Computed values

Compound  Symmetry  Functional  Result
CsInO₈W₂  P3̄m1  DD-r2SCANH with spin-orbit coupling  lowest direct band-to-band transition energy minus band gap in DD-r2SCANH 0.09 eV
CaLiMg₂N₄ScSr  P2₁/m  r²SCAN  compression modulus 99 GPa